At the r2SCAN meta-GGA level, rhombohedral Zr2Mn3Cu (No. 166) shows a density of 6.84 g/cm³, an energy above competing phases of 26 meV/atom, a cohesive energy of 4.31 eV/atom and a states at Fermi level of 0.54 per eV per atom.
According to r2SCAN meta-GGA, orthorhombic Ti4Be3Si3 (No. 38) has a bulk modulus of 142 GPa.
At the r2SCAN+U level, rhombohedral BaNiCo3O8 (No. 166) shows a formation energy of -1.4 eV per atom.
According to r2SCAN+rVV10, trigonal B7O4 (No. 164) has a density of 2.33 g/cm³ and a cohesive energy of 6.45 eV/atom.
At the r2SCAN meta-GGA level, testibiopalladite (PdSbTe) shows a density of 8.18 g/cm³, an energy above competing phases of -34 meV/atom, a cohesive energy of 3.35 eV/atom and a states at Fermi level of 0.44 per eV per atom.
According to r2SCAN meta-GGA, EuAlH5 (Immm) has a volume of 10 Å³ per atom.
At the r2SCAN+U level, rhombohedral CoHf(BO3)2 (No. 148) shows a formation energy of -2.8 eV per atom.
At the DFT (PBE) level, orthorhombic MgPdHg2Bi2 (No. 22) shows a calculated band gap of 0.0 eV.